DFT results

Task: estimate the r2SCAN+rVV10 result for a cluster of 3 Ru atoms on the bare (0001) surface of α-Al2O3 (energetically preferred flat adsorption geometry) (remark: the flat form isn't level).
Answer: closest Ru···Ru contact within the cluster 2.25 angstrom, nearest-neighbor distance to a surface O atom 2.24 angstrom, Σq_Bader over the cluster atoms -0.06 e, net spin magnetization of the cluster by Hirshfeld partitioning 5.9 Bohr magnetons and E_adh (vs. isolated cluster at its as-adsorbed geometry, positive if bound) 4.14 eV